Computed values

| crystal | symmetry | case | method | remark | ω<sub>max</sub>(Γ) [cm⁻¹] |
|---|---|---|---|---|---|
| rhombohedral MgGe<sub>3</sub>S<sub>2</sub>Se<sub>2</sub> | R-3m | - | PBEsol | without LO-TO splitting | 267 |
| tetragonal Cs<sub>2</sub>Sr<sub>2</sub>PAs | P4mm | - | r²SCAN | without LO-TO splitting | 191 |
| Ga2InAsSb2 | Imm2 | +3% uniaxial strain along [001] | PBEsol | without LO-TO splitting | 223 |
| tetragonal WFe<sub>3</sub>Si<sub>2</sub> | P4/mmm | uniaxially strained by +1.5% along [100] | HSE06 | without LO-TO splitting | 473 |